DFT results

At the HSE06 hybrid DFT level, CaGa2O6V [C2/c, No. 15] shows a computed E_g^dir of 3.29 eV.
At the r2SCAN+rVV10 level, BiKP2S7 [P21/c, No. 14] shows an enthalpy of formation of -0.60 eV atom⁻¹.